Calculated properties

PBE0-D3(BJ) gives the gas-phase reaction NBr3 → NBr2 + Br a N-Br distance to the leaving ligand in the reactant of 1.905 Å, a total Wiberg-Mayer bond order to the leaving ligand of 0.97, a relaxed force constant of the bond that breaks of 207 N/m, a Bader charge on the leaving ligand in the reactant of 0.17 e and an electronic dissociation energy to unrelaxed fragments of 130 kJ/mol.

B2GP-PLYP-D3(BJ)//ωB97X-D3(BJ) gives gas-phase negative ion formation via e⁻ + IrS₃ → IrS₂ + S⁻ (remark: not checked against measurements) a thermochemical threshold energy at 0 K of 1.87 eV.

PBEsol predicts that H at the Σ13 (510)[001] symmetric tilt grain boundary in fcc Cu (areal solute density 1/0.98 nm⁻²) (remark: only its sign in r2SCAN was checked against measurements) has a Rice-Wang change in the work of separation per solute atom (negative if embrittling) (solute at its most stable site on either fracture surface) of -0.35 eV.

r2SCAN on HSE06 geometries predicts that the (P(Si) + B(Si)) complex in β-Si₃N₄ (charge -1, spin 1/2, about C1 symmetry, nucleus: N with 1 P at 1.72 Å and 2 Si at 1.74 to 1.75 Å, 1.72 Å from the atom with the most spin) (remark: this charge is never the stable one; in a test radical the isotropic part was over 25% off the all-electron value) has an isotropic ¹⁴N hyperfine coupling a of 28.2 MHz and an axial ¹⁴N hyperfine coupling b (A∥ = a + 2b) of 3.18 MHz.

transition-state theory on optB88-vdW//r2SCAN+rVV10 predicts that the reaction HfCl4 → HfCl4* (between the inhibitors) at a full inhibitor layer of 3-hexyne (bound by hexyne → C6H9* + ½ H2; 3.3 per nm²), less one molecule per cell, on clean molybdenum (110) surface (supercell area 1.54 nm², p_gas = 10 Pa) (remark: not checked against measurements; from a constrained structure, not a true saddle; the top may be a constrained point on the way into the layer; with estimated vibrations) has a log10 of the net rate per site in s⁻¹, ignoring competing reactions (150 °C) of 1.4, a log10 of the net rate per site in s⁻¹, ignoring competing reactions (250 °C) of 1.1 and a log10 of the net rate per site in s⁻¹, ignoring competing reactions (350 °C) of -0.4.

HSE06 predicts that the Sn(Al) defect in wurtzite AlN (lowest-energy configuration for each charge state) (remark: not checked against measurements) has a change in formation energy at a hydrostatic volume change of -1.5% (charge +1, Fermi level at the valence band top) of 154 meV, a change in formation energy at a hydrostatic volume change of +1.5% (charge +1, Fermi level at the valence band top) of -147 meV, a change in formation energy at -2% biaxial strain in the (001) plane (charge +1, Fermi level at the valence band top) of 114 meV, a change in formation energy at +2% biaxial strain in the (001) plane (charge +1, Fermi level at the valence band top) of -90 meV, a change in formation energy at -1% strain under uniaxial stress along [100] (charge +1, Fermi level at the valence band top) of 14 meV and a change in formation energy at +1% strain under uniaxial stress along [100] (charge +1, Fermi level at the valence band top) of -16 meV.

optB88-vdW//r2SCAN+rVV10 predicts that the reaction [C2H3O2]* + MoOCl4 → Cl* + [C2H3O2]MoOCl3* at a full inhibitor layer of acetic acid (bound by AcOH → C2H3O2* + ½ H2; 5.6 per nm²) on bare TiN(100) slab (supercell area of 1.78 nm²) (remark: not checked against measurements; an unconfirmed saddle) has a transition-state energy (relative to the separated reactants) of 0.22 eV.

rev-vdW-DF2 predicts that the band of the bend of GeH bonded to three Ge (2 modes per cell) at the reacting site before the step GeH3(g) + H* → GeH4(g) (at a surface Ge atom) on Ge(111):H (simulation cell of 1.2 nm²) has a harmonic wavenumber (intensity-weighted mean) of 531 cm-1.

RPBE//rev-vdW-DF2 predicts that the reaction cyclo[CCCH2CH2CCHCH2CH]* → cyclo[CCCH2CH2CCCH2CH]* + H* on Rh(211) (remark: not checked against measurements) has a reaction energy (each species adsorbed separately) of -0.41 eV.

HSE06-D3(BJ)//r2SCAN+rVV10 predicts that the reaction AsH3(g) → AsH2* + H* (dissociative adsorption) at the two atoms of one dimer (bare Si and bare Si) on clean Si(001)-(2×1) with one subsurface C atom just below the reaction site (surface supercell of 2.36 nm²) (remark: not checked against measurements) has an adsorption energy before reaction (negative if bound) of -1.05 eV and a reaction energy (from the separated reactants to the product) of -2.82 eV.

PBEsol gives polar orthorhombic Hf₀.₅Zr₀.₅O₂ with Ti substituting for 6.25% of the cations ((001) thin film under +2% epitaxial strain, equal biaxial, one Hf₁₅Zr₁₅Ti₂O₆₄ SQS supercell, single-domain, Cartesian 1 along the longest lattice vector of the polar cell, 3 along +P with fluorite as the zero of polarization) (remark: not checked against measurements) an elastic constant C44 of 77 GPa, an elastic constant C55 of 56 GPa and an elastic constant C66 of 95 GPa.

PBE0-D3(BJ)//ωB97X-D3(BJ) gives the gas-phase dissociative ionization e⁻ + ZnEt(NEtMe) → ZnEt + NEtMe⁺ (rearranged) + 2 e⁻ (remark: not checked against measurements) a thermochemical threshold energy at 0 K of 8.07 eV.